compound, space group, system, theory, remark, result
RuSi, Pm-3m, "bound O–vacancy pair, with the vacancy on the Si site,, O next to 1 Si", r²SCAN, not checked against measurements, "binding energy of interstitial O to the vacancy (positive if they attract, without zero-point energy) 1.07 eV; binding energy of interstitial O to the vacancy (positive if they attract, with zero-point energy) 1.05 eV"
Pd2Si, P-62m, "bound O–vacancy pair, with the vacancy on the Si site,, the lowest of the inequivalent Si sites, O next to 1 Si, host Si displaced off the lattice sites", r2SCAN+rVV10 on rescaled r2SCAN geometries, not checked against measurements, "binding energy of interstitial O to the vacancy (positive if they attract, without zero-point energy) 0.73 eV; binding energy of interstitial O to the vacancy (positive if they attract, with zero-point energy from r2SCAN) 0.74 eV"
TiAl3, I4/mmm, "bound O–vacancy pair, with the vacancy on the Ti site,, O next to 3 Al and 1 Ti", RPBE on rescaled r2SCAN geometries, not checked against measurements, "binding energy of interstitial O to the vacancy (positive if they attract, without zero-point energy) 0.99 eV; binding energy of interstitial O to the vacancy (positive if they attract, with zero-point energy from r2SCAN) 0.98 eV"
ScAl, Pm-3m, "O trapped at a vacancy of Al, O next to 1 Al and 4 Sc", PBEsol on rescaled r2SCAN geometries, not checked against measurements, "binding energy of interstitial O to the vacancy (positive if they attract, without zero-point energy) 0.58 eV; binding energy of interstitial O to the vacancy (positive if they attract, with zero-point energy from r2SCAN) 0.58 eV"
Ni3Si, Pm-3m, "bound O–vacancy pair, with the vacancy on the Si site,, O next to 4 Ni", PBEsol on rescaled r2SCAN geometries, not checked against measurements, "binding energy of interstitial O to the vacancy (positive if they attract, without zero-point energy) 1.58 eV; binding energy of interstitial O to the vacancy (positive if they attract, with zero-point energy from r2SCAN) 1.62 eV"